Computed values

[DFT (r2SCAN)] monoclinic Ba₃Si₂As₄ (C2/c): density ρ = 4.61 g/cm^3, ΔE vs. competing phases = -13 meV atom⁻¹, cohesive energy Ec = 3.99 eV atom⁻¹
[DFT (r2SCAN)] triclinic CuCd₃InS₅ (P1): density ρ = 4.76 g/cm^3, ΔE vs. competing phases = 10 meV atom⁻¹, cohesive energy Ec = 3.15 eV atom⁻¹
[DFT (r2SCAN)] tetragonal ScZr₂In (I4/mmm): density ρ = 6.31 g/cm^3, ΔE vs. competing phases = 30 meV atom⁻¹, cohesive energy Ec = 4.75 eV atom⁻¹, density of states at the Fermi energy = 0.74 per eV per atom
[optB86b-vdW] rhombohedral CaY (R3̄m): density ρ = 3.05 g/cm^3, ΔE vs. competing phases = 50 meV atom⁻¹, density of states at the Fermi energy = 1.89 per eV per atom
[DFT (r2SCAN)] monoclinic Cd₂Si₂As₃P (C2): density ρ = 4.80 g/cm^3, ΔE vs. competing phases = 3 meV atom⁻¹, cohesive energy Ec = 3.15 eV atom⁻¹
[optB86b-vdW] CdAs2 (I4122): density ρ = 5.76 g/cm^3, ΔE vs. competing phases = -13 meV atom⁻¹ [experiment: density 5.8 g/cm³ (tetragonal)]
[DFT (r2SCAN)] ZnTeO4 (Pbcn): density ρ = 6.25 g/cm^3, ΔE vs. competing phases = 35 meV atom⁻¹, cohesive energy Ec = 3.73 eV atom⁻¹
[rev-vdW-DF2] trigonal Rh₇Pt₂ (P3̄1m): density ρ = 14.46 g/cm^3, ΔE vs. competing phases = 8 meV atom⁻¹, density of states at the Fermi energy = 1.58 per eV per atom
[r2SCAN+rVV10] HoAl3Cl12 (P3112): density ρ = 2.37 g/cm^3, ΔE vs. competing phases = 37 meV atom⁻¹
[DFT (r2SCAN)] rhombohedral Y₂N (R3̄m): density ρ = 5.02 g/cm^3, ΔE vs. competing phases = 78 meV atom⁻¹, cohesive energy Ec = 5.58 eV atom⁻¹, density of states at the Fermi energy = 0.34 per eV per atom
[DFT (r2SCAN)] tetragonal Ga₂BiAs (I4̄2d): density ρ = 6.51 g/cm^3, ΔE vs. competing phases = 33 meV atom⁻¹, cohesive energy Ec = 2.91 eV atom⁻¹, density of states at the Fermi energy = 0.00 per eV per atom
[r2SCAN+rVV10] monoclinic Mg₃Se₂S (Cc): density ρ = 2.93 g/cm^3, ΔE vs. competing phases = 39 meV atom⁻¹, cohesive energy Ec = 3.83 eV atom⁻¹
[DFT (r2SCAN)] CdGaPS (Pca21): density ρ = 4.51 g/cm^3, ΔE vs. competing phases = 29 meV atom⁻¹, cohesive energy Ec = 3.20 eV atom⁻¹
[DFT (r2SCAN)] eta-carbide-type W₃Fe₃N: density ρ = 14.23 g/cm^3, ΔE vs. competing phases = 90 meV atom⁻¹, cohesive energy Ec = 6.15 eV atom⁻¹, density of states at the Fermi energy = 0.68 per eV per atom
[DFT (r2SCAN)] CaPrSi3 (P21/m): density ρ = 3.94 g/cm^3, ΔE vs. competing phases = 67 meV atom⁻¹, density of states at the Fermi energy = 0.36 per eV per atom
[DFT (r2SCAN)] monoclinic La₃B₂N₅ (P2₁/c): density ρ = 6.16 g/cm^3, ΔE vs. competing phases = -15 meV atom⁻¹, cohesive energy Ec = 6.39 eV atom⁻¹ [experiment: La3B2N5 (monoclinic): density 6.162 g/cm³ (X-ray density)]
[DFT (r2SCAN)] monoclinic Sr₂Hf₃O₈ (C2/m): density ρ = 7.07 g/cm^3, ΔE vs. competing phases = 69 meV atom⁻¹, cohesive energy Ec = 7.11 eV atom⁻¹
[DFT (r2SCAN)] orthorhombic Sc₃RuSi₃ (Pnma): density ρ = 4.44 g/cm^3, ΔE vs. competing phases = -6 meV atom⁻¹, cohesive energy Ec = 5.55 eV atom⁻¹, density of states at the Fermi energy = 0.44 per eV per atom
[DFT (r2SCAN)] tetragonal BaAg₂F₄ (I4₁/a): density ρ = 5.79 g/cm^3, ΔE vs. competing phases = 46 meV atom⁻¹, cohesive energy Ec = 4.02 eV atom⁻¹
[DFT (r2SCAN)] Sc5HfN4 (C2/m): density ρ = 5.46 g/cm^3, ΔE vs. competing phases = 49 meV atom⁻¹, cohesive energy Ec = 6.28 eV atom⁻¹, density of states at the Fermi energy = 0.33 per eV per atom
[DFT (PBEsol)] orthorhombic NaZnAl (Pnma): density ρ = 3.23 g/cm^3, ΔE vs. competing phases = 58 meV atom⁻¹, density of states at the Fermi energy = 0.25 per eV per atom
[r2SCAN+rVV10] face-centered cubic Ni, no spin: density ρ = 9.48 g/cm^3, cohesive energy Ec = 4.79 eV atom⁻¹, density of states at the Fermi energy = 3.385 per eV per atom [experiment: Ni (cubic, Fm-3m): density 8.9 g/cm³ (293 K); Ni (fcc, Fm-3m): cohesive energy 4.44 eV per atom]
[r2SCAN+rVV10] stannite Cu₂CdSnS₄: density ρ = 4.83 g/cm^3, ΔE vs. competing phases = 7 meV atom⁻¹, cohesive energy Ec = 3.70 eV atom⁻¹ [experiment: density 4.766 g/cm³ (tetragonal, X-ray density)]
[DFT (r2SCAN)] rhombohedral SrGeO₃ (R3̄): density ρ = 5.42 g/cm^3, ΔE vs. competing phases = 167 meV atom⁻¹, cohesive energy Ec = 5.19 eV atom⁻¹ [experiment: SrGeO3 (triclinic, P-1): density 4.47 g/cm³ (direct density measurement)]
[r2SCAN+U+rVV10] Cs4Fe2O5 (C2/c): density ρ = 4.96 g/cm^3, ΔE vs. competing phases = -1 meV atom⁻¹
[r2SCAN+rVV10] Tl2Ge2O7 (Fd-3m): density ρ = 9.15 g/cm^3, ΔE vs. competing phases = -15 meV atom⁻¹, cohesive energy Ec = 4.42 eV atom⁻¹
[r2SCAN+U] monoclinic K₂WO₄ (C2/m): density ρ = 4.23 g/cm^3, ΔE vs. competing phases = -97 meV atom⁻¹ [experiment: density 4.208 g/cm³ (monoclinic)]
[DFT (r2SCAN)] orthorhombic NaGdTiO₄ (Pbcm): density ρ = 5.49 g/cm^3, ΔE vs. competing phases = 13 meV atom⁻¹, cohesive energy Ec = 6.24 eV atom⁻¹
[r2SCAN+rVV10] rhombohedral Cs₄MgF₆ (R3̄c): density ρ = 4.71 g/cm^3, ΔE vs. competing phases = 19 meV atom⁻¹, cohesive energy Ec = 4.14 eV atom⁻¹
[r2SCAN+U] rhombohedral GaVF₆ (R3̄): density ρ = 4.05 g/cm^3, ΔE vs. competing phases = 0 meV atom⁻¹
[DFT (r2SCAN)] trigonal BaAs₂O₆ (P3̄1m): density ρ = 5.22 g/cm^3, ΔE vs. competing phases = -48 meV atom⁻¹, cohesive energy Ec = 4.67 eV atom⁻¹
[DFT (r2SCAN)] hexagonal TiW₃P₄ (P6̄m2): density ρ = 10.29 g/cm^3, ΔE vs. competing phases = -21 meV atom⁻¹, cohesive energy Ec = 5.94 eV atom⁻¹, density of states at the Fermi energy = 0.32 per eV per atom